Computed values

Q: What does r2SCAN+rVV10 give for an initially uncovered monoclinic-phase HfO<sub>2</sub> (-111) facet following adsorption of 3.1 HBr per square nanometre (1.31 nm² supercell) (remark: a rebuilt layer, which a real surface needn't reach; from a provisional projection)?
A: The avg. ICOHP (O–Hf back bonds, intact), before modification, surface O binding 1 added H is -7.00 eV and the post-modification mean ICOHP of surviving back bonds to Hf at surface O bonded to 1 added H is -4.47 eV.